Computed values

According to HSE, a neutral Co-on-Zr antisite defect (14-fold site) in CoZr6Se2 in P31m (simulation box of 27 atoms) (remark: doubtful: the cells may be in different spin or electronic states, so their differences needn't come from the stated change) has a near-Fermi-level density of states (DOS, window half-width ≈ 0.4 eV) of 0.461 states/eV per atom.

According to BEEF-vdW, Ag2Zn7 in P-31m has a near-Fermi-level density of states (DOS, window half-width ≈ 0.4 eV) of 0.292 states/eV per atom.

At the r2SCAN+SOC level, an Au substitutional on Pd in Pd2B in Pnnm (substitution level 1/16) shows a near-Fermi-level density of states (DOS, window half-width ≈ 0.4 eV) of 0.250 states/eV per atom.

According to DFT-LDA, a neutral Al interstitial in Ga2Al in P4/mmm (54-atom cell) has a near-Fermi-level density of states (DOS, window half-width ≈ 0.4 eV) of 0.373 states/eV per atom.

According to vdW-DF2, Au substituting for Ag in Ba3Ag2 in R-3 (1 in 12) has a near-Fermi-level density of states (DOS, window half-width ≈ 0.4 eV) of 1.008 states/eV per atom.

According to r²SCAN, an Al substitutional on Fe in Fe2YGe2 in I4/mmm (substitution level 1/10) has a near-Fermi-level density of states (DOS, window half-width ≈ 0.4 eV) of 0.588 states/eV per atom, a spin polarization near the Fermi level of -37.19 %, a total spin magnetic moment of the cell of 20.47 μ_B and a maximum site-projected spin moment of 2.437 μ_B.

At the GGA-PBEsol level, Sr2FeTaO6 in Fm-3m (remark: not the ground state; doubtful: the moment doesn't fit the electron count, so bands are partly filled on this k-mesh) shows a near-Fermi-level density of states (DOS, window half-width ≈ 0.4 eV) of 0.197 states/eV per atom, a spin polarization near the Fermi level of -3.11 % and a maximum site-projected spin moment of 3.801 μ_B.

At the HSE level, Al5GaAg in P4/mmm shows a near-Fermi-level density of states (DOS, window half-width ≈ 0.4 eV) of 0.341 states/eV per atom.

According to DFT-LDA, a Ga substitutional on Ge (next to 2 Ni and 1 Pt) in NiPtZr2Ge4 in Pm (substitution level 1/16) has a near-Fermi-level density of states (DOS, window half-width ≈ 0.4 eV) of 0.435 states/eV per atom.

According to r²SCAN, a Nb substitutional on Ta in TaHfC2 in R-3m (substitution level 1/7) has a near-Fermi-level density of states (DOS, window half-width ≈ 0.4 eV) of 0.263 states/eV per atom.

At the DFT-LDA level, Pt4Ir in I4/m shows a near-Fermi-level density of states (DOS, window half-width ≈ 0.4 eV) of 1.432 states/eV per atom.

According to GGA-PBEsol, Hf substituting for Ti in TiWRu3Co3 in P4mm (1 in 4) has a near-Fermi-level density of states (DOS, window half-width ≈ 0.4 eV) of 1.121 states/eV per atom.